Q: What does harmonic transition-state theory on RPBE//rev-vdW-DF2 give for the bond scission NH₃(a) → NH₂(a) + H(a) on Mo(321) with an ethylbenzene adlayer of 1.2 molecules/nm² (1.67 nm² cell, PhEt: ethylbenzene)?
A: The log10 of the rate constant of the forward reaction in s⁻¹ at 200 °C is 5.1, the log10 of the rate constant of the forward reaction in s⁻¹ at 300 °C is 6.2, the log10 of the rate constant of the forward reaction in s⁻¹ at 400 °C is 7.1 and the log10(k_rev/s⁻¹) at 300 °C, per site at unit coverages is -5.3.

Q: What does harmonic transition-state theory on rev-vdW-DF2 give for the reaction ScI* → Sc* + I* on Sc/Si-terminated ScSi(010) (axes c < a < b) (remark: this method missed its lab check on barriers)?
A: The log10 of the rate constant of the forward reaction in s⁻¹ at 200 °C is 6.0, the log10 of the rate constant of the forward reaction in s⁻¹ at 300 °C is 7.1, the log10 of the rate constant of the forward reaction in s⁻¹ at 400 °C is 7.8 and the log10(k_rev/s⁻¹) at 300 °C, per site at unit coverages is 10.1.

Task: estimate the harmonic transition-state theory on r2SCAN+rVV10//rev-vdW-DF2 result for Al(CH₃CH(CH₂)CH₃)2Cl* → Al(CH₃CH(CH₂)CH₃)2* + Cl* on the Al/Ru-terminated RuAl(110) surface (remark: the same calculation in rev-vdW-DF2 missed its lab check on barriers; the slab's lower magnetic state isn't used).
Answer: log10 of the rate constant of the forward reaction in s⁻¹ at 200 °C 9.4, log10 of the rate constant of the forward reaction in s⁻¹ at 300 °C 10.1, log10 of the rate constant of the forward reaction in s⁻¹ at 400 °C 10.5, log10(k_rev/s⁻¹) at 300 °C, per site at unit coverages 10.7 and log₁₀ of the surface reaction probability per collision from the gas phase at 300 °C 0.0

Q: What does harmonic transition-state theory on RPBE//rev-vdW-DF2 give for surface decomposition of SiBr₂Cl* to SiBrCl* + Br* on the Si termination of Mo₅Si₃(110) (remark: the saddle has no imaginary mode on a rigid slab; the saddle is mainly another motion than the bond's breaking)?
A: The log10 of the rate constant of the forward reaction in s⁻¹ at 200 °C is 11.6, the log10 of the rate constant of the forward reaction in s⁻¹ at 300 °C is 11.8, the log10 of the rate constant of the forward reaction in s⁻¹ at 400 °C is 11.9 and the log10(k_rev/s⁻¹) at 300 °C, per site at unit coverages is 2.9.

Task: estimate the harmonic transition-state theory on RPBE//rev-vdW-DF2 result for the reaction Ru(cyclo[CH2CHCHCHCHCH])(CO)3* → Ru(CO)3* + cyclo[CH2CHCHCHCHCH]* on Ru/Si-terminated CsCl-type RuSi(110) (remark: an adsorbate's ring lies on the surface, and has nearly left its metal; only an estimate, as no saddle converged).
Answer: log10 of the rate constant of the forward reaction in s⁻¹ at 200 °C 11.1, log10 of the rate constant of the forward reaction in s⁻¹ at 300 °C 11.5 and log10 of the rate constant of the forward reaction in s⁻¹ at 400 °C 11.8

Task: estimate the harmonic transition-state theory on rev-vdW-DF2 result for the reaction Rh(C2H4)2(acac)* → Rh(CH3C(O)CHC(CH2)O)(C2H4)2* + H* on Rh(111) precovered with 1.3 acac per nm² (1.57 nm² cell, acac: acetylacetonate) (remark: this method missed its lab check on clean surfaces' barriers; may be too fast, as any rise to the separated fragments isn't counted).
Answer: log10 of the rate constant of the forward reaction in s⁻¹ at 200 °C 8.3, log10 of the rate constant of the forward reaction in s⁻¹ at 300 °C 9.1 and log10 of the rate constant of the forward reaction in s⁻¹ at 400 °C 9.7

Task: estimate the harmonic transition-state theory on RPBE//rev-vdW-DF2 result for the reaction Co(tmeda)* → Co* + tmeda* on Si-terminated CoSi2(111) precovered with 2.7 Co per nm² (1.12 nm² cell, tmeda: tetramethylethylenediamine) (remark: the barrier may be far too high, as the path may not begin at the reactant's lowest pose; the barrier may be far too high, as the top wasn't joined to the reactant; no saddle, as the path falls straight to the products).
Answer: log10 of the rate constant of the forward reaction in s⁻¹ at 200 °C 4.5, log10 of the rate constant of the forward reaction in s⁻¹ at 300 °C 6.0, log10 of the rate constant of the forward reaction in s⁻¹ at 400 °C 7.1 and log10(k_rev/s⁻¹) at 300 °C, per site at unit coverages 5.9

Task: estimate the harmonic transition-state theory on r2SCAN+rVV10//rev-vdW-DF2 result for the reaction (CH3)2NNH2* → CH3N(CH2)NH2* + H* on Ru(0001) precovered with 1.9 (Cp) per nm² (1.59 nm² cell) (remark: the same calculation in rev-vdW-DF2 missed its lab check on clean surfaces' barriers; may be too fast, as any rise to the separated fragments isn't counted).
Answer: log10 of the rate constant of the forward reaction in s⁻¹ at 200 °C 6.4, log10 of the rate constant of the forward reaction in s⁻¹ at 300 °C 7.4 and log10 of the rate constant of the forward reaction in s⁻¹ at 400 °C 8.2